Relaxed structures from a DFT study of Hf on Y's site next to N on O's site in Y2O3 (Ia-3); on the Y site with 6 O at a mean 2.28 Å

They can include metastable forms, forms that only their symmetry keeps from distorting, and reference structures, such as a clean host or a free molecule. Many lattices were held, and may come from another functional. Learned potentials proposed many of the starting structures, and made any amorphous part.

A supercell with the defect (1 Hf, 1 N, 95 O and 63 Y atoms, charge +1, net moment 1 μB), relaxed in HSE06:
160
Lattice="0 -10.6089 -10.6089 -10.6089 10.6089 0 10.6089 0 -10.6089" pbc="T T T"
O 6.794 -6.68 -20.175
O 9.563 -9.116 -19.838
O 1.378 -1.042 -19.727
Y 7.613 -5.301 -18.57
Y -2.305 -0.002 -18.572
Y 5.303 -2.654 -18.221
Y -0.003 2.658 -18.226
O 9.232 -6.35 -17.408
O 3.918 -4.256 -17.4
O 1.374 1.046 -17.393
O 6.354 -6.796 -17.301
O 1.05 -3.801 -17.282
O -1.039 -1.49 -17.29
O 6.794 -3.924 -16.964
O 3.802 -1.384 -16.957
O -1.485 1.378 -16.956
Y 7.954 -7.609 -15.918
Y 5.307 -5.315 -15.923
Y 2.671 -2.999 -15.906
Y -2.66 -2.307 -15.914
Y -0.024 0.002 -15.936
Y 5.285 -0.034 -15.897
Y 2.638 2.301 -15.917
O 3.813 -6.689 -14.869
O -1.483 -3.917 -14.863
O 9.12 -3.928 -14.872
O -3.813 1.379 -14.872
O 1.547 -1.294 -14.79
O 4.27 -3.838 -14.547
O -4.256 -1.488 -14.533
O 6.359 -1.5 -14.538
O 1.062 1.431 -14.497
O -1.029 3.801 -14.541
O 3.925 -9.566 -14.427
O 6.691 -6.351 -14.43
O 1.384 -4.229 -14.423
O -1.369 -1.045 -14.427
O 3.803 0.963 -14.327
Y 5.305 -7.956 -13.611
Y -0.005 -2.654 -13.615
Y -2.306 -5.304 -13.262
Y 3.003 -5.306 -13.264
Y -3.002 0.002 -13.262
Hf 2.216 0.024 -13.3
Y 7.606 -0.003 -13.259
Y -2.299 5.302 -13.264
Y 0.002 -7.955 -12.915
Y 5.333 -2.691 -12.949
Y -5.306 -2.65 -12.913
Y -0.013 2.667 -12.918
N 3.85 -0.921 -12.299
O 1.383 -6.341 -12.101
O -3.914 -4.251 -12.097
O 6.695 -4.279 -12.095
O 1.133 -1.391 -12.07
O -6.685 -1.043 -12.097
O -1.367 1.045 -12.097
O 1.382 4.239 -12.098
O 4.259 -6.784 -11.989
O -1.016 -3.782 -11.988
O -4.256 1.492 -11.991
O 6.348 1.489 -11.983
O 4.263 3.819 -11.984
O -1.042 6.789 -11.99
O 1.551 1.326 -11.781
O 1.49 -9.225 -11.652
O -1.486 -6.671 -11.651
O 3.823 -3.893 -11.663
O -3.815 -1.375 -11.652
O 6.776 -1.385 -11.66
O -1.485 3.917 -11.658
Y 2.655 -7.606 -10.609
Y -5.301 -5.297 -10.609
Y 0.002 -5.303 -10.612
Y -2.653 -2.992 -10.611
Y -7.957 -2.303 -10.61
Y 2.648 -2.312 -10.6
Y -5.307 0.002 -10.608
Y -0.006 0.014 -10.603
Y 5.321 0.018 -10.589
Y -2.659 2.306 -10.607
Y 7.962 2.314 -10.61
Y 2.67 2.995 -10.617
Y -5.301 5.304 -10.603
Y 0.002 5.302 -10.607
Y -2.651 7.605 -10.608
O 1.506 -3.901 -9.581
O -1.473 -1.367 -9.584
O 3.809 1.382 -9.559
O -3.818 3.921 -9.558
O 1.488 6.682 -9.563
O -1.493 9.228 -9.565
O -6.795 1.385 -9.549
O 4.253 -1.498 -9.264
O 1.046 -6.781 -9.228
O -4.256 -3.807 -9.23
O -6.351 -1.485 -9.226
O -1.03 1.488 -9.237
O 1.051 3.797 -9.238
O -4.258 6.792 -9.226
O -1.373 -4.25 -9.121
O 1.38 -1.042 -9.147
O -3.922 1.048 -9.116
O 6.685 1.051 -9.117
O -6.684 4.261 -9.115
O 3.919 4.26 -9.129
O -1.38 6.344 -9.119
Y -0.001 -2.646 -8.305
Y -5.306 2.65 -8.292
Y 5.303 2.66 -8.303
Y 0.002 7.954 -8.308
Y 2.309 -5.304 -7.954
Y -7.613 -0.002 -7.958
Y -2.309 0.004 -7.953
Y 2.998 0.003 -7.956
Y -3 5.302 -7.951
Y 2.304 5.304 -7.958
Y 0 2.655 -7.603
Y -5.304 7.95 -7.611
O -3.938 -1.036 -6.784
O 1.378 1.04 -6.799
O -1.383 4.26 -6.784
O -6.684 6.343 -6.79
O -3.923 9.559 -6.801
O 1.047 -3.815 -6.693
O -1.049 -1.488 -6.695
O 4.259 1.488 -6.688
O -4.259 3.812 -6.676
O -6.356 1.488 -6.645
O 3.815 -1.384 -6.364
O -1.498 1.38 -6.347
O -9.114 3.917 -6.345
O 1.487 3.926 -6.35
O -3.82 6.682 -6.342
Y 0 -5.299 -5.311
Y -2.647 -2.308 -5.311
Y 0 -0.001 -5.302
Y 5.304 0 -5.308
Y 2.652 2.302 -5.304
Y -2.662 2.993 -5.296
Y -5.307 5.296 -5.299
Y 0 5.305 -5.305
Y -7.955 7.608 -5.304
O 1.49 -1.382 -4.263
O -3.867 1.373 -4.252
O -6.796 3.892 -4.249
O 1.042 1.49 -3.925
O -1.05 3.818 -3.922
O -6.35 6.785 -3.922
O -1.383 -1.044 -3.817
O -3.932 4.247 -3.793
O -9.228 6.345 -3.817
Y 0.001 -2.652 -3
Y -5.321 2.643 -2.981
Y 2.304 0 -2.653
Y -7.61 5.305 -2.651
O -1.385 1.051 -1.493
O -9.566 9.121 -1.381
O -6.795 6.686 -1.046
Y -0.001 0.001 -0.004
